Computed values

product complex of the gas-phase silylation Ru(CH2CHCH2)2(cod) + SiH4 → Ru(CH2CHCH2)(SiH3)(cod) + CH3CHCH2, singlet; cod: 1,5-cyclooctadiene by ωB97X-D3(BJ) -> r_Ru–C (bond cleaved in the reaction) 2.19 Å, bond order (Mayer) of the Ru–C bond broken on going from reactants to products 1.14, r_H–Si (bond cleaved in the reaction) 2.67 Å, bond order (Mayer) of the H–Si bond broken on going from reactants to products 0.00, r_Ru–Si (bond formed during the reaction) 2.43 Å, Mayer bond order (MBO) of the Ru–Si bond created during the reaction 0.79
transition state of the gas-phase protolysis Ru(C2H5)Cp(CO)2 + H2O2 → Ru(OOH)Cp(CO)2 + C2H6, step 2 of 2 on the singlet surface by ωB97X-D3(BJ) -> r_Ru–C (bond cleaved in the reaction) 3.81 Å, bond order (Mayer) of the Ru–C bond broken on going from reactants to products 0.02, r_H–O (bond cleaved in the reaction) 2.83 Å, bond order (Mayer) of the H–O bond broken on going from reactants to products 0.00, r_Ru–O (bond formed during the reaction) 2.34 Å, Mayer bond order (MBO) of the Ru–O bond created during the reaction 0.25
gas-phase protolysis Ru(CH2CHCH2)2(cod) + CH3OH → Ru(CH2CHCH2)(CH3O)(cod) + CH3CHCH2, cod: 1,5-cyclooctadiene by ωB97X-D3(BJ) -> distance between the Ru and C atoms of the reacting bond in the first reactant 2.17 Å, Mayer bond order in reactant 1 of the Ru–C bond involved in the reaction 1.85, q_Hirshfeld(Ru) in the first reactant 0.40 e, separation between the H and O atoms of the second reactant's reacting bond 0.96 Å, H–O Mayer bond order in the second reactant (reacting bond) 0.98
transition state of the gas-phase protolysis Ru(CH3)Cp(CO)2 + HCl → Ru(CH3)Cl(CO)2 + CpH, on the singlet potential energy surface by ωB97X-V -> interatomic distance R(Ru-C) of the cleaving bond 2.34 Å, Ru-C Mayer bond order (breaking bond) 1.07, interatomic distance R(H-Cl) of the cleaving bond 1.33 Å, H-Cl Mayer bond order (breaking bond) 0.82, r(Ru–Cl) for the bond being formed 2.77 Å, Mayer's bond order for the nascent ruthenium-chlorine bond 0.27
the product complex of the gas-phase reaction Ru(C2H5)Cp(CO)2 + Si(OH)3(Si(OH)3) → Ru(Si(OH)3)(C2H5)(CO)2 + Si(OH)3(cyclo[CHCHCHCHCH]), singlet; second reactant: a molecular model of an oxygen vacancy, which is an Si-Si bond; surface modeled: silica by ωB97X-D3(BJ) -> r_Ru–C (bond cleaved in the reaction) 2.52 Å, bond order (Mayer) of the Ru–C bond broken on going from reactants to products 0.55, length of the Si-Si bond cleaved in the reaction 4.56 Å, Mayer bond index of the scissile Si–Si bond 0.00, r_Ru–Si (bond formed during the reaction) 2.30 Å, Mayer bond order (MBO) of the Ru–Si bond created during the reaction 0.92